Simulation summary

r2SCAN on HSE06 geometries gives interstitial N neighboring a Fe atom occupying a Ga lattice site in wurtzite GaN (charge -1, spin 3/2, about Cs symmetry, nucleus: Ga with 4 N at 1.91 to 1.98 Å, 3.24 Å from the atom with the most spin, mean of 2 alike) a quadrupole coupling eQVzz/h of ⁶⁹Ga of -12.9 MHz and a net spin on the atom (in its Voronoi cell) of 0.005 electrons.